DFT results

* C₆H₁₂Li₂O₁₂S₂ in P1̄, free carriers (electrons): HSE06 with spin–orbit coupling (remark: The electrons are so heavy that they may hop rather than move in bands, which the calculation assumes) Seebeck coefficient at 600 K (doping 1e+18 per cm³) -747 μV/K, Seebeck coefficient at 600 K (doping 1e+19 per cm³) -548 μV/K, Seebeck coefficient at 600 K (doping 1e+20 per cm³) -349 μV/K, Seebeck coefficient at 600 K (doping 1e+21 per cm³) -141 μV/K